{"formula": "Pr5Bi4Te", "sg": "I4/m, #87", "xc": "r²SCAN", "least plasma energy over polarisations [eV]": 3.03, "ratio of the second-greatest to the greatest of the three principal plasma energies": 0.98, "share of sunlight that a flat surface absorbs [%]": 61, "transmittance of daylight through a film 10 nm thick [%]": 34, "plasmonic quality −ε1/ε2 at 633 nm": 0.00, "reflectance at 633 nm [%]": 40}
{"formula": "YZr4N6", "sg": "C2/m, #12", "xc": "r²SCAN", "least plasma energy over polarisations [eV]": 3.12, "ratio of the second-greatest to the greatest of the three principal plasma energies": 0.88, "share of sunlight that a flat surface absorbs [%]": 65, "transmittance of daylight through a film 10 nm thick [%]": 67, "plasmonic quality −ε1/ε2 at 633 nm": 0.00, "reflectance at 633 nm [%]": 21}
{"formula": "Ca2Au3Ga2", "sg": "Cmcm, #63", "case": "wavelength: 555, thickness: 200", "xc": "GGA-PBEsol", "least plasma energy over polarisations [eV]": 3.56, "ratio of the second-greatest to the greatest of the three principal plasma energies": 0.81, "reflectance at 555 nm [%]": 57, "plasmonic quality −ε1/ε2 at 555 nm": 0.44, "lightness L*": 79.9, "redness a*": 1}
{"formula": "Sc3SiC", "sg": "Pm-3m, #221", "case": "wavelength: 365, thickness: 10", "xc": "r²SCAN", "least plasma energy over polarisations [eV]": 3.15, "ratio of the second-greatest to the greatest of the three principal plasma energies": 1, "width of the clear window above the lowest plasmon [eV]": 0.18, "reflectance at 365 nm [%]": 49, "plasmonic quality −ε1/ε2 at 365 nm": 0.00, "lightness L*": 72}
{"formula": "KSrCu2Te4", "sg": "I4mm, #107", "xc": "r2SCAN+rVV10", "least plasma energy over polarisations [eV]": 0.13, "ratio of the second-greatest to the greatest of the three principal plasma energies": 1, "share of sunlight that a flat surface absorbs [%]": 49, "transmittance of daylight through a film 10 nm thick [%]": 87, "plasmonic quality −ε1/ε2 at 633 nm": 0.00, "reflectance at 633 nm [%]": 47}
{"formula": "Ba6Sb3O2", "sg": "I4/mmm, #139", "xc": "r²SCAN", "least plasma energy over polarisations [eV]": 0.25, "ratio of the second-greatest to the greatest of the three principal plasma energies": 1, "share of sunlight that a flat surface absorbs [%]": 76, "transmittance of daylight through a film 10 nm thick [%]": 69, "plasmonic quality −ε1/ε2 at 633 nm": 0.00, "reflectance at 633 nm [%]": 21}
{"formula": "Ti5Al3C", "sg": "P63/mcm, #193", "case": "wavelength: 633, thickness: 10", "xc": "GGA-PBEsol", "least plasma energy over polarisations [eV]": 2.02, "ratio of the second-greatest to the greatest of the three principal plasma energies": 0.41, "reflectance at 633 nm [%]": 54, "plasmonic quality −ε1/ε2 at 633 nm": 0.00, "lightness L*": 80, "redness a*": -4}
{"formula": "half-Heusler MgPtSb", "case": "wavelength: 633, thickness: 10", "xc": "GGA-PBEsol", "least plasma energy over polarisations [eV]": 6.13, "ratio of the second-greatest to the greatest of the three principal plasma energies": 1, "reflectance at 633 nm [%]": 33, "plasmonic quality −ε1/ε2 at 633 nm": 0.22, "lightness L*": 56, "redness a*": 10}
{"formula": "InZr4S8", "sg": "R-3m, #166", "xc": "r²SCAN", "least plasma energy over polarisations [eV]": 0.54, "ratio of the second-greatest to the greatest of the three principal plasma energies": 1, "share of sunlight that a flat surface absorbs [%]": 72, "transmittance of daylight through a film 10 nm thick [%]": 58, "plasmonic quality −ε1/ε2 at 633 nm": 0.00, "reflectance at 633 nm [%]": 26}
{"formula": "ErAu2In", "sg": "Fm-3m", "case": "wavelength: 350, thickness: 10", "xc": "GGA-PBEsol", "least plasma energy over polarisations [eV]": 6.52, "ratio of the second-greatest to the greatest of the three principal plasma energies": 1, "reflectance at 350 nm [%]": 34, "plasmonic quality −ε1/ε2 at 350 nm": 0.00, "lightness L*": 89, "redness a*": -3}
{"formula": "PrPd2O4", "sg": "I41/a, #88", "case": "wavelength: 633, thickness: 10", "xc": "GGA-PBEsol", "least plasma energy over polarisations [eV]": 0.63, "ratio of the second-greatest to the greatest of the three principal plasma energies": 1, "reflectance at 633 nm [%]": 21, "plasmonic quality −ε1/ε2 at 633 nm": 0.00, "lightness L*": 58, "redness a*": -2}
{"formula": "ScTiN2", "sg": "R-3m", "case": "wavelength: 633, thickness: 10", "xc": "r²SCAN", "least plasma energy over polarisations [eV]": 5.62, "ratio of the second-greatest to the greatest of the three principal plasma energies": 1, "width of the clear window above the lowest plasmon [eV]": 0.00, "reflectance at 633 nm [%]": 25, "plasmonic quality −ε1/ε2 at 633 nm": 0.09, "lightness L*": 51}
{"formula": "La3Au2N", "sg": "Cmcm, #63", "case": "wavelength: 633, thickness: 10", "xc": "GGA-PBEsol", "least plasma energy over polarisations [eV]": 1.61, "ratio of the second-greatest to the greatest of the three principal plasma energies": 0.97, "reflectance at 633 nm [%]": 52, "plasmonic quality −ε1/ε2 at 633 nm": 0.45, "lightness L*": 70, "redness a*": 9}
{"formula": "ZrS", "sg": "P4/nmm, #129", "xc": "r²SCAN", "least plasma energy over polarisations [eV]": 2.69, "ratio of the second-greatest to the greatest of the three principal plasma energies": 1, "share of sunlight that a flat surface absorbs [%]": 39, "transmittance of daylight through a film 10 nm thick [%]": 39, "plasmonic quality −ε1/ε2 at 633 nm": 0.49, "reflectance at 633 nm [%]": 61}
{"formula": "Ni6GaAs", "sg": "P4/mmm, #123", "case": "wavelength: 1240, thickness: 10", "xc": "r²SCAN", "least plasma energy over polarisations [eV]": 2.02, "ratio of the second-greatest to the greatest of the three principal plasma energies": 1, "reflectance at 1240 nm [%]": 69, "plasmonic quality −ε1/ε2 at 1240 nm": 0.00, "lightness L*": 86, "redness a*": -1}
{"formula": "Sr3Hg2", "sg": "P4/mbm, #127", "xc": "r²SCAN", "least plasma energy over polarisations [eV]": 2.67, "ratio of the second-greatest to the greatest of the three principal plasma energies": 0.77, "share of sunlight that a flat surface absorbs [%]": 29, "transmittance of daylight through a film 10 nm thick [%]": 45.9, "plasmonic quality −ε1/ε2 at 555 nm": 1.15, "reflectance at 555 nm [%]": 67}